DFT results

Within MACE-MPA-0 (machine-learned potential), ZnHg5S2Te4 (P3m1) (remark: without LO-TO splitting) is found to have a highest zone-center phonon frequency of 244 cm-1. Within DFT-PBEsol, strontium copper oxide (SrCu2O3) (Pmmn) (-1% uniaxial strain along [001]) (remark: without LO-TO splitting) is found to have a highest zone-center phonon frequency of 616 cm-1. HgAl2 (Fm-3m) was studied in vdW-DF (remark: without LO-TO splitting), where its highest zone-center phonon frequency equals 196 cm-1. Within PET-OMat-S (machine-learned potential), intermetallic Sc2TiAl (Fm-3m) (remark: without LO-TO splitting) is found to have a highest zone-center phonon frequency of 270 cm-1. Within MACE-MPA-0 (machine-learned potential), cadmium mercury zinc sulfide (Cd2HgZn2S5) (R3m) (remark: without LO-TO splitting) is found to have a highest zone-center phonon frequency of 304 cm-1. Within DFT-PBEsol, intermetallic MoCo3 (I4/mmm) (on the lattice of MoPt3) (remark: without LO-TO splitting) is found to have a highest zone-center phonon frequency of 128 cm-1. Within rVV10, ZrSn2S3Se3 (P3m1) (+1.5% uniaxial strain along [11-20], other dimensions held) (remark: without LO-TO splitting) is found to have a highest zone-center phonon frequency of 301 cm-1. intermetallic MnAl (P4/mmm) (at 5 GPa) was studied in BEEF-vdW (remark: without LO-TO splitting), where its highest zone-center phonon frequency equals 360 cm-1. Within hybrid DFT (HSE06), intermetallic MoPd4 (I4/m) (+1% biaxial strain in the (001) plane) (remark: without LO-TO splitting) is found to have a highest zone-center phonon frequency of 216 cm-1. BaCrF6 (R-3m) (-0.5% biaxial strain in the (0001) plane) was studied in DFT-PBEsol (remark: without LO-TO splitting), where its highest zone-center phonon frequency equals 607 cm-1. intermetallic Zr6RhNi (Pm-3) was studied in DFT-PBEsol (remark: without LO-TO splitting), where its highest zone-center phonon frequency equals 245 cm-1. Within DFT (r2SCAN), GaGeO3 (P-31m) (remark: without LO-TO splitting) is found to have a highest zone-center phonon frequency of 752 cm-1. ZnCu4S4Te (I-4) was studied in DFT-PBEsol (remark: without LO-TO splitting), where its highest zone-center phonon frequency equals 337 cm-1. Within DFT (r2SCAN), wurtzite CdSe (+2% biaxial strain in the (10-10) plane, other dimensions held) (remark: without LO-TO splitting) is found to have a highest zone-center phonon frequency of 171 cm-1. CaYSe2 (P4/mmm) was studied in DFT-PBEsol (remark: without LO-TO splitting), where its highest zone-center phonon frequency equals 233 cm-1. Ca2HgSi (Fm-3m) was studied in DFT-PBEsol (remark: without LO-TO splitting), where its highest zone-center phonon frequency equals 191 cm-1.